First-principles data

Within r2SCAN ΔSCF on r2SCAN+rVV10 geometries, a surface In atom (bonded to 5 O, and to O of the adsorbate; 1.4 Å below the adsorbate-free surface's top heavy atom; one of 2 alike) beside the adsorbed product of the step OH* + AcOH → OAc* + H2O on In2O3(111) (bixbyite, hydroxylated, bridging OH: 3.4 nm⁻²) (coverage 0.56 × 10¹⁴ cm⁻²) (remark: the product may have lower forms) is found to have an In 3d5/2 binding energy shift relative to the substrate peak of 0.12 eV, an In 3d5/2 XPS shift due to initial-state effects, measured from the substrate's own peak of -0.01 eV and a final-state relaxation term in BE(In 3d5/2) − BE(substrate In 3d5/2) of 0.13 eV. Within r2SCAN ΔSCF on r2SCAN+rVV10 geometries, a surface In atom (bonded to 3 P, and to O of the adsorbate; 2.6 Å below the adsorbate-free surface's top heavy atom) beside reacted RuO4 (split into O3Ru (on In and P) and O (on In and P)) on clean InP(110) (coverage 0.68 × 10¹⁴ cm⁻²) (remark: its lab check passed, but had no case like this; other products may be lower) is found to have an In 3d5/2 binding energy shift relative to the substrate peak of 0.25 eV, an In 3d5/2 XPS shift due to initial-state effects, measured from the substrate's own peak of 0.07 eV and a final-state relaxation term in BE(In 3d5/2) − BE(substrate In 3d5/2) of 0.18 eV. A surface In atom (bonded to 3 As, and to O of the adsorbate; 0.6 Å below the adsorbate-free surface's top heavy atom; one of 2 alike) beside the adsorbed product of the step MoO2Cl2 → MoO2Cl* + Cl* on bare InAs(110) (coverage 0.64 per nm²) was studied in HSE06 ΔSCF on r2SCAN+rVV10 geometries (remark: its lab check passed, but had no case like this; the product may have lower forms), where its In 3d5/2 binding energy shift relative to the substrate peak equals 0.10 eV.